{"compound": "Si dangling bond (backed by two Si and one Ge) with added OH near the interface of SiO2 on Si0.5Ge0.5(001) strained to Si", "system": "in the Si0.5Ge0.5, 0.8 Å away from interface 2", "method": "DFT (r2SCAN)", "remark": "one site in one model; the site was built around H, so may be tight; a lower structure may be missing; its depth differs with its charge; not checked against measurements", "E_pass with O2 and H2 molecules, EF at midgap of Si0.5Ge0.5, negative means exothermic [eV]": -4.10, "ΔE_pass for H2O → 1/2 H2 passivation (exothermic < 0), EF at midgap of Si0.5Ge0.5 [eV]": -1.61}
{"compound": "O dangling bond (backed by one Si) with added OH near the interface of SiO2 on Si(001) (model 2)", "system": "3.8 Å into the a-SiO2 from interface 2", "method": "DFT (r2SCAN)", "remark": "one site in one model; its depth differs with its charge; the site was built around H, so may be tight; a lower structure may be missing; not checked against measurements", "energy of the passivation reaction with O2 and H2 molecules as atom reservoirs, Fermi level at the mid-gap of Si, exothermic < 0 [eV]": -0.63, "ΔE_pass (from H2O, 1/2 H2 released, EF at Si midgap, negative if exothermic) [eV]": 1.86}